{"formula": "V4N3", "sg": "I4/mmm", "xc": "PBEsol", "density of states within about 0.2 eV of the Fermi level [states/eV per atom]": 0.649}
{"formula": "ZrMo5Ge2", "sg": "P-4m2", "xc": "HSE06", "formation energy [eV/atom]": -0.22}
{"formula": "Ag2PbO2", "sg": "C2/c", "xc": "r2SCAN", "lowest optical phonon at the zone centre (negative if imaginary) [cm⁻¹]": 38.57, "mean electronic relative permittivity": 6.839, "long-wavelength refractive index (mean over directions)": 2.615}
{"formula": "In2TeS5", "sg": "P1", "xc": "HSE06", "computed band gap [eV]": 2.67}